First-principles data

Within harmonic transition-state theory on rev-vdW-DF2, Rh(chd)(ads) + O(ads) → Rh(cyclo[CH₂CHCHCHCHCH])(ads) + OH(ads) on Rh(100) (chd: 1,3-cyclohexadiene) (remark: this method missed its lab check on barriers; a bond is so stretched that an adsorbate may be little more than its pieces; a lower path, on which other bonds change too, may exist) is found to have a log10 of the reverse reaction rate per site in s⁻¹ at unit coverages and 300 °C of -0.1.
the bond-breaking attack of HF with H₃O⁺ on the Si–Si bond of the Si model cluster SiH(SiH₃)(OH)-SiH₃ in water (3 additional explicit water molecules, 1 M preassociated etchant, associative pathway) was studied in DLPNO-CCSD(T)/CBS//B3LYP-D4 plus ωB97M-V/SMD solvation (remark: this method missed its lab check), where its overall free-energy barrier ΔG‡ (25 °C, largest climb from the reactants or any earlier minimum) equals 122.6 kJ/mol and its log10 of the per-bond transition state theory rate in s⁻¹ at 25 °C with 1 M preformed etchant complex equals -8.7.
The metal atom (of those within 4 Å) whose 1s level changes most at interstitial H (charge +1) in amorphous In-Ga-Zn oxide (In:Ga:Zn = 2:1:2) was studied in LAK ΔSCF on r²SCAN geometries (remark: not checked against measurements; a learned potential made the glass; some sites aren't minima in HSE06; some sites include a lasting rearrangement of the glass), where its Zn 2p ΔBE spread (1σ over the 14 selected sites that are Zn) equals 0.38 eV.
Within rev-vdW-DF2//r²SCAN+rVV10, acetic acid adsorbed on zinc-blende ZnS(110), with one H2S for each top Zn, a third of them split into SH and H (coverage 0.82 per nm², intact) (remark: not checked against measurements) is found to have an E_ads (negative for stable adsorption) of -0.62 eV.
C on O's site next to Nb on Zr's site in monoclinic ZrO2 [P21/c] (charge 0, spin 1/2, on the O site with 4 Zr at a mean 2.21 Å, about C1 symmetry, nucleus: Zr with 6 O at 2.04 to 2.29 Å and 1 C at 2.38 Å, 2.38 Å from the atom with the most spin) was studied in r²SCAN on HSE06 geometries (remark: hardly checked against measurements for such a metal; this charge is never the stable one; the isotropic part is numerically unsure by about 3 MHz; the isotropic part lacks core polarization; in a test radical the isotropic part was over 25% off the all-electron value), where its isotropic hyperfine parameter a for zirconium-91 equals -48.3 MHz.
monolayer AgScP₂S₆ with a CuInP₂S₆-type structure (relaxed from a polar start, dipole pointing up) was studied in r²SCAN+rVV10 (remark: not checked against measurements; it has no polar well), where its geometric thickness (between the outermost planes of atomic centers) equals 3.34 Å and its electrostatic potential step ΔV (upper minus lower vacuum) equals 0.001 V.
The etch step (*C)2(*CH)CH + F2(g) → (*C)2CHF + *CHF (F2 breaking the C-C dimer bond) on diamond(100)-(2×1), with one H on each dimer atom (1.01 nm² cell) was studied in r²SCAN+rVV10, where its length of the new C-F bond in the product (shorter of two) equals 1.39 Å and its length of the new C-F bond in the product (longer of two) equals 1.40 Å.
Within optB88-vdW on rev-vdW-DF2 geometries, an ordered monolayer of the phosphonic acid C10H6F17O3P (R-PO(OH)2 → RPO3H* + H*, R = 1H,1H,2H,2H-perfluorodecyl, H* on a surface anion) on clean AlN(101̄0) surface (remark: this kind of calculation missed its lab check; at one density or more, protons moved, so the layer isn't quite the equation's product) is found to have a molecular areal density of lowest energy per molecule (candidates 2.16, 2.59 and 3.24) of 3.24 molecules/nm².